crystal	space group	system	method	remark	result
Cs₃Hg₂PaSe₆	#12	-	r²SCAN+rVV10	-	volume per atom 33.8 Å³ per atom
PbMnIrO6	P-31c	193Ir Mössbauer spectrum	r2SCAN	-	Ir isomer shift δ (vs. Ir metal) 0.61 mm/s
ernstburkeite (C₂H₃₀MgO₁₈S₂)	-	-	HSE06	-	calculated energy gap 7.25 eV
EuAg5In	Pnma	-	r2SCAN	-	mean Bader charge on europium atoms 1.36 e; mean Bader charge on silver atoms -0.30 e; mean Bader charge on indium atoms 0.14 e
Cr₂FeNi	#47	-	r2SCAN	-	partial DOS of Cr 3d states at EF per eV and Cr atom 0.38; partial DOS of Fe 3d states at EF per eV and Fe atom 0.92; partial DOS of Ni 3d states at EF per eV and Ni atom 0.40
Na₃Ba₇Pt₂	#65	-	r2SCAN	-	R(450 nm) 28 %; R(550 nm) 53 %; R(633 nm) 63 %; R(650 nm) 64 %
BaCrAsO₆	#149	-	r²SCAN+U	-	Curie–Weiss temperature -7.8 K
CaNiGe	#109	-	r2SCAN	-	electric field gradient (EFG) Vzz at calcium nuclei -0.63 ×10²¹ V/m²; (Vxx − Vyy)/Vzz at the Ca site 0.25; modulus of the calcium nuclear quadrupole coupling e²Qq/h 0.623 MHz; highest zero-field quadrupole resonance frequency of the Ca nuclei 0.133 MHz; electric field gradient (EFG) Vzz at nickel nuclei -3.02 ×10²¹ V/m²; (Vxx − Vyy)/Vzz at the Ni site 0.67
BaAgAu2Zn2	P-3m1	-	r2SCAN	-	DOS(EF) (with SOC) 0.27 per eV per atom
HfMnCo	#74	-	r2SCAN	-	Js 0.94 T; spin polarisation at the Fermi level -20 %
NaSrAg₂Te₄	#107	-	r²SCAN+rVV10	-	electric field gradient (EFG) Vzz at strontium nuclei 2.15 ×10²¹ V/m²; (Vxx − Vyy)/Vzz at the Sr site 0.00; modulus of the strontium nuclear quadrupole coupling e²Qq/h 15.9 MHz; highest zero-field quadrupole resonance frequency of the Sr nuclei 2.65 MHz
ZrRuZn₂	#59	-	r2SCAN	elastically unstable	elastic constant C11 244 GPa; elastic constant C12 126 GPa; elastic constant C13 100 GPa; elastic constant C22 198 GPa; elastic constant C23 117 GPa; elastic constant C33 189 GPa